| compound | symmetry | method | calculated electronic band gap [eV] |
|---|---|---|---|
| LaO2 | C2/m | hybrid DFT (HSE06) | 5.43 |